r2SCAN with spin-orbit coupling run on defect chalcopyrite ZnGa2Te4 (space group I-4) finished: linear spin-splitting coefficient at the conduction band minimum (r2SCAN) = 0.66 eV Å, relative weight of the Rashba component in the r2SCAN conduction-band-edge spin texture = 73 %, single-axis share of the spin texture at the conduction band minimum in r²SCAN = 78 %, overall proportion of CBM spin polarization along one axis from r2SCAN = 44 %, valence-band-edge valley splitting calculated with r²SCAN = 0.000 meV